{"compound": "NaSbO₂", "space_group": "C2/c, No. 15", "system": "(001) surface plane, 6.6 Å film", "method": "TPSS", "electron affinity [eV]": 2.97}
{"compound": "Zr₃N₂", "space_group": "R-3c, No. 167", "system": "(0001) surface plane, 5.2 Å film", "method": "PBEsol", "surface energy [J/m2]": 2.61}
{"compound": "WSSe", "space_group": "R3m, No. 160", "system": "two-dimensional (2D) nanosheet, 2 layers", "method": "HSE06@PBE", "remark": "doubtful", "ionization potential [eV]": 4.51}
{"compound": "GaInO₃", "space_group": "R-3, No. 148", "system": "(0001) surface plane, 4.7 Å film", "method": "PBE+D4", "electron affinity [eV]": 3.90}